DFT results

Within DFT (r2SCAN), the (100) surface of wurtzite-derived BeSiN2 (7.5 Å thick) is found to have an EA of 2.97 eV.
The (100) surface of KIO2F2 in Pca21 (12.4 Å thick) was studied in DFT (r2SCAN), where its EA equals 2.01 eV.